## triclinic NiTa2F12 (P-1)
rVV10 results
remark: without LO-TO splitting
ω_max(Γ): 701 cm⁻¹

## tetragonal YRuPdSi2 (I-4m2), Si-site Ga (Ga_Si), 1 out of 10
DFT (PBEsol) results
N(E) within ~0.4 eV of EF: 0.442 states/eV per atom

## trigonal WTiSi2C4 (P3m1), (11-20) slab, 6.3-Å-thick slab
DFT (r2SCAN) results
ionization energy: 4.37 eV

## hexagonal ScZn2 (P63/mmc), neutral Sc vacancy (V_Sc), 36-atom simulation cell
DFT (r2SCAN) results
mean radial displacement of the defect's first coordination shell (positive outward): -0.027 angstrom
greatest distance moved by any host atom: 0.349 angstrom